ScNi in Cmcm, orthorhombic / DFT-r2SCAN / bulk modulus B_0: 101 GPa
IrVSe4 in Cm, monoclinic / r2SCAN+rVV10 / bulk modulus B_0: 45 GPa
Ir3Zn2Ga2 in R-3m, rhombohedral / DFT-r2SCAN / bulk modulus B_0: 188 GPa
Mo in Im-3m / DFT-r2SCAN / bulk modulus B_0: 274 GPa; vs experiment: bulk modulus 262 GPa (bcc, 298 K, from elastic constants)
MnFeRu4Ga2 in P4/mmm, tetragonal / DFT-r2SCAN / bulk modulus B_0: 231 GPa
C12H28N6NiS2 in P-1, triclinic / r2SCAN+rVV10 / bulk modulus B_0: 12 GPa
Ba2CaB6O12 in R-3c, rhombohedral / DFT-r2SCAN / bulk modulus B_0: 56 GPa
CuPd5Se8 in F-43m, cubic / DFT-r2SCAN / bulk modulus B_0: 92 GPa
CaPdGa2Ge in I4mm / DFT-r2SCAN / bulk modulus B_0: 81 GPa
Sr2Ir2In3 in C2/m, monoclinic / DFT-r2SCAN / bulk modulus B_0: 71 GPa
Pr2Pd2Pb in P4/mbm, tetragonal / DFT-r2SCAN / bulk modulus B_0: 80 GPa
La2CuGe2 in C2/m, monoclinic / DFT-r2SCAN / bulk modulus B_0: 71 GPa